Calculations on Sr2CaInO (space group P4/mmm) with DFT-PBEsol yield a phonon-limited resistivity at 300 K of 47 μΩ cm.
Calculations on MoAu3 (space group P63/mmc) (lattice fixed to that of MoIr3) with DFT-r2SCAN yield a phonon-limited resistivity at 300 K of 38 μΩ cm.